Simulation summary

In6AlAs5Sb2 (No. 1), neutral In antisite on the Sb site (In(Sb)) (next to 1 Al and 3 In), periodic cell with 28 atoms
functional: r2SCAN
mean outward shift of the defect site's first shell of neighbours: 0.002 Å
largest shift of a host atom: 0.116 Å

Nb14WRh (Cmmm), neutral Nb vacancy (site 4 of 6), 32-atom cell
functional: r2SCAN
mean outward shift of the defect site's first shell of neighbours: -0.022 Å
largest shift of a host atom: 0.061 Å

Mo2CoAl9 (P1), neutral Al vacancy (site 1 of 5), 36-atom cell
functional: r2SCAN
mean outward shift of the defect site's first shell of neighbours: -0.110 Å
largest shift of a host atom: 0.833 Å

ordered AlP0.625Sb0.375 (No. 38), neutral P vacancy (V(P)) (site 1 of 4), periodic cell with 32 atoms
functional: r2SCAN
mean outward shift of the defect site's first shell of neighbours: -0.082 Å
largest shift of a host atom: 0.291 Å